First-principles data

1. a-Al2O3 with a surface OH coverage of 7.2 per nm², reaction acetone → acetone* (bound by its C and its O, with one of the surface's OH pulled off it and onto the C in the product's settled form), 1.11 nm² supercell: r2SCAN+rVV10 (remark: one patch of a glass that a learned potential made; the slab has a lower form) Bader partial charge on the reacting Al atom in the transition-state structure 2.60 e, Bader partial charge on the reacting C atom in the transition-state structure 0.98 e